First-principles data

r2SCAN meta-GGA gives a (100)-oriented film of ZrAu2Al2 (≈8-Å-thick layer) an electron work function of 4.52 eV.

r2SCAN+SOC predicts that the (11-20) surface of TiNb3CN3 (R3m) (7.7 Å film) has an electron work function of 3.50 eV.

r2SCAN meta-GGA predicts that the (10-10) face of hexagonal La6AlTe2 (#189) (7.5 Å thick film) has an electron work function of 2.90 eV.

DFT (PBEsol) predicts that the (001) surface of NiPt (I41/amd) (5.7 Å film) has an electron work function of 5.43 eV.

BEEF-vdW gives the (0 1 0) face of orthorhombic Bi2InSbTe6 (#44) (12.7 Å thick film) (remark: doubtful: the cells may differ in a second way, such as a distortion that only some of them made, so their differences needn't come from the stated change) an electron work function of 4.53 eV.

DFT (PBEsol) gives the (101) surface of LaRhAsF (P4/nmm) (3.6 Å film) an electron work function of 3.68 eV.

SCAN+rVV10 predicts that a (100)-oriented film of YbAu2Si2 (≈11-Å-thick layer) has an electron work function of 4.61 eV.

r2SCAN+rVV10 predicts that the (11-20) face of hexagonal CrN2 (#187) (9.4 Å thick film) (remark: doubtful) has an electron work function of 3.36 eV.

AM05 predicts that the (0 1 0) face of orthorhombic Zr2VCN2 (#44) (9.0 Å thick film) has an electron work function of 2.68 eV.

HSE06 hybrid DFT gives the (1 0 1) face of tetragonal V8Ru (#139) (11.2 Å thick film) an electron work function of 3.81 eV.

AM05 gives the (010) surface of La6ZnIn5 (Cmmm) (16.4 Å film) (remark: doubtful: the cells may differ in a second way, such as a distortion that only some of them made, so their differences needn't come from the stated change) an electron work function of 2.39 eV.

HSE06 hybrid DFT gives a (110)-oriented film of PtZnIn (ca. 11 Å thick, outermost indium exchanged for gallium) (remark: doubtful: the k-mesh, or the interpolation on it, may be too coarse) an electron work function of 4.29 eV.